DFT results

At the PBEsol level, rhombohedral Ru-Pt compound Ru5Pt (R32) shows a ρ_0λ within the basal plane of 9.114 10⁻¹⁶ Ω m², a c-axis resistivity–mean free path product of 5.466 10⁻¹⁶ Ω m², a Poisson's ratio ν_H in the Hill approximation of 0.270, a longitudinal sound velocity v_l (polycrystalline) of 6.408 km/s, a shear sound speed (polycrystalline) of 3.595 km/s and a θ_D^el of 499.4 K.
At the PBEsol level, TaSi2C3 (I-4m2) shows an electronic DOS in a window of about ±0.2 eV centered on the Fermi energy of 0.355 states/eV per atom, a G_Hill of 80.76 GPa, a VRH Young's modulus of 215.0 GPa, an elastic constant C11 of 396.0 GPa, an elastic constant C12 of 77.40 GPa and an elastic constant C13 of 160.0 GPa.